Calculated properties

According to transition-state theory on optB88-vdW//r2SCAN+rVV10 (no better than guessing on published processes), the initial uptake of RuO4 after the inhibitor pyrrole (100 Pa; a layer with a one-molecule gap in each cell wherever it stays) on clean TiN(100) vs. amorphous Si₃N₄ (4.3 NH₂/nm², 4.3 NH/nm²) (at 10 Pa precursor) (remark: r2SCAN+rVV10 missed its lab check on sticking probabilities; first steps on ideal surfaces, not a film's selectivity; one patch of a glass that a learned potential made; the limits are for a further step that takes 1 s or no time; the slab has a lower form; this approach missed its lab check on selectivity; uptake on Si3N4 is rough; uptake on TiN(100) may be too high) has a lower limit of log10 of the uptake rate on TiN(100) over that on Si₃N₄ at 350 °C of 6.7 and a log10(r_TiN(100)/r_Si₃N₄) upper bound (350 °C) of 8.4.